MnMgC2O6 (R-3), neutral Mg-on-Mn antisite defect, periodic cell with 40 atoms
functional: B1WC
calculated widest gap near the Fermi level: 4.959 eV
calculated gap between filled and empty levels: 4.959 eV
net spin moment of the cell: 15 μB
largest spin moment on one atom: 4.589 μB

Ge2As2Te5 (P-3m1)
functional: optB86b-vdW
calculated widest gap near the Fermi level: 0.296 eV
calculated gap between filled and empty levels: 0.296 eV